Calculated properties

| formula | symmetry | method | remark | energy of mixing from Al2B2As3Sb and Al2B2P3Sb in the Cm structure [meV/atom] |
|---|---|---|---|---|
| Al2B2AsP2Sb | No. 1 | LAK | doubtful: it includes the strain energy of another functional's geometry | -14.01 |